strained cells' levels (r²SCAN, without spin-orbit coupling) gives tetragonal In2TlRbSe4 (P4/nbm) (temperature: 600, bands: hse06, carriers: electrons, doping: 19) an electron DP constant of 1.2 eV.
r²SCAN+rVV10 predicts that a (01-18)-oriented surface of rhombohedral Ge2Te3 (R-3m) has a surface energy σ of 0.3 J/m².
HSE06 hybrid DFT predicts that monoclinic Pt2ZnO5 (C2/m) has an average volume per atom of 13 Å^3/atom.
r²SCAN+rVV10 gives a (001)-oriented surface of monoclinic ordered Si3Sb1.5As0.5 (Pm) a surface energy σ of 0.2 J/m².